InSeBr (space group P6₃mc) was studied in r²SCAN+D3(BJ), where its E_f equals -0.93 eV/atom. Kr (space group Fm3̄m) was studied in GW (G₀W₀@HSE06), where its energy at which optical absorption first reaches 10 per micrometre equals 12.08 eV, its reflectance R at λ = 589 nm equals 2.382 %, its real refractive index (589 nm) equals 1.365, its k at 589 nm equals 0.000, its real refractive index (193 nm) equals 1.410 and its k at 193 nm equals 0.000. Experiment gives Kr (solid, Fm-3m) a refractive index of 1.346 (at 546.1 nm, solid at the triple point). LiAgB2S4 (space group I-4) (+1.12% shear strain between [110] and [001]) was studied in GGA-PBEsol, where its strain-induced change in total energy equals 0.268 meV/atom and its shear stress equals 0.532 GPa. Sn₆H₁₆O₄P₂ (space group P1̄) was studied in r²SCAN+D3(BJ), where its volume equals 15.2 Å3/atom. In₂Ga₃As₂Bi₃ (space group Imm2) ((001)-plane biaxial strain: +0.75%) was studied in r²SCAN, where its longest In bond length in the first coordination shell equals 2.876 Å and its strain along the (001) plane normal equals -0.761 %. Cu2ZnHfSe3Te (space group Cm) was studied in HSE, where its calculated minimum direct band gap equals 1.448 eV. Within GGA-PBEsol, Ti₄W₅ (space group P3̄m1) ((101̄0)-plane biaxial strain: +1%) is found to have a volume of 15.7 Å3/atom. MnRuRhGa (space group R3m) was studied in SevenNet-l3i5 (machine-learned potential), where its c44 equals 24.05 GPa, its highest phonon frequency at q = 0 for the cell used in the calculation equals 229.8 cm^-1, its VRH Poisson's ratio equals 0.443, its speed of sound (longitudinal, polycrystalline) equals 5.140 km/s, its S-wave velocity of the polycrystalline material equals 1.644 km/s and its Debye temperature from elastic constants equals 232.5 K. Within DD-RSH-CAM, CsOsF₆ (space group R3̄m) (uniaxial strain ε = +0.5% along [11̄00]) is found to have a calculated Eg of 8.18 eV. Within GGA-PBEsol, CrPt₉Cu₂ (space group P4/mmm) is found to have a magnetization M of 0.22 μB/atom. MgSe₂ (space group Pa3̄) (using the MgTe₂ cell parameters) was studied in PBEsol+SOC, where its mh* (harmonic average over directions) equals 0.950 m0. Within LDA (VWN), NpFe₂Si₂ (space group I4/mmm) is found to have a density of states within about 0.2 eV of the Fermi energy of 2.333 states/eV per atom, a spin polarisation near the Fermi level of 72.02 % and a maximum spin magnetic moment on a single atom of 3.013 μ_B. Hf4GaO8 (space group F-43m) was studied in MS1, where its density of states within about 0.4 eV of the Fermi energy equals 0.229 states/eV per atom. Within TM, Mn₃AlB₄ (space group Pmmm) ((001)-plane biaxial strain: +2%) is found to have a magnetization M of 0.29 μB/atom. Si₃GeSn₂ (space group P3m1) was studied in MACE-MPA-0 (machine-learned potential), where its bulk modulus K equals 62 GPa. Within r²SCAN+rVV10, HfZrVS6 (space group P3m1) is found to have a magnetization M of 0.11 μB/atom. Within GGA-PBEsol, MgMn₂Hg₂Te₅ (space group Imm2) is found to have an E_f of -0.18 eV/atom. UMn₂ (space group Cmcm) was studied in r²SCAN, where its density of states within about 0.4 eV of the Fermi energy equals 1.459 states/eV per atom. Within GGA-PBEsol, Zn₃Se₂Te (space group I4̄m2) (uniaxial strain ε = +2% along [100]) is found to have a volume of 24.4 Å3/atom. LaHI₂ (space group P6₃/mmc) was studied in HSE12s, where its calculated minimum direct band gap equals 4.042 eV. Within PBE0-1/3, Ba₂ZrS₂Te₂ (space group I4/mmm) (+3% axial strain along [001] at fixed cross-section) is found to have a calculated minimum direct band gap of 1.758 eV. Within rev-vdW-DF2, ZrAu₄ (space group I4/m) ((001)-plane biaxial strain: +2%) is found to have a density of states within about 0.2 eV of the Fermi energy of 0.362 states/eV per atom, a strain-induced change in total energy of 3.622 meV/atom and a mean biaxial stress (tension positive) of 1.644 GPa. Within r²SCAN, TaNb2VO10 (space group Cm) (at 6 GPa) is found to have a me* of 0.82 m0. Ba₃Sc₂HfO₉ (space group P3̄m1) was studied in MACE-MPA-0 (machine-learned potential), where its E_f equals -3.13 eV/atom. C₄Br₄S₃ (space group P1̄) (under 3 GPa pressure) was studied in PET-MAD-S 1.6+D3(BJ) (machine-learned potential), where its volume equals 19.4 Å3/atom. Within HISS, ScOF (space group R3̄m) is found to have a calculated minimum direct band gap of 7.215 eV. Sn₅Ge₄Si₇ (space group Pm) was studied in r²SCAN, where its volume equals 25.0 Å3/atom. CaAuIn₃ (space group I4mm) was studied in MACE-MPA-0 (machine-learned potential), where its lowest optical-branch frequency at the BZ center (negative for an imaginary mode) equals 39.85 cm^-1. Hg2Cd2S3Te (space group P4mm) was studied in r²SCAN, where its density of states within about 0.2 eV of the Fermi energy equals 0.145 states/eV per atom. Within r²SCAN, LiFeO₂ (space group I4₁/amd) (spin-parallel state) is found to have a density of states within about 0.4 eV of the Fermi energy of 0.142 states/eV per atom, a spin polarisation near the Fermi level of -24.57 % and a maximum spin magnetic moment on a single atom of 4.141 μ_B. Measurements on LiFeO2 (tetragonal, I41/amd) find an ordered moment of 4.5 μB (for Fe, 77 K). Pt2In3 (space group P-3m1) (-3% uniaxial strain along [11-20]) was studied in SCAN, where its calculated Eg equals 0.00 eV. Within MACE-MPA-0 (machine-learned potential), MgSc₂ZrO (space group P4/mmm) is found to have a modulus of rigidity (Hill average) of 53.76 GPa, a VRH-averaged elastic modulus E of 137.2 GPa, a c11 of 142.3 GPa, a c12 of 79.57 GPa, a c13 of 77.94 GPa and a c33 of 162.9 GPa.